r²SCAN+rVV10 gives Na8HgCd3Br16 (Pm) an E_f of -1.39 eV/atom.
DFT (r2SCAN) gives ZnBeTe2 (P-4m2) a net magnetic moment μ of 0.00 μB/atom.